{"compound": "SnSi5", "space_group": "Cmc21", "method": "OFR2", "DOS within ~0.4 eV of EF [states/eV per atom]": 0.058}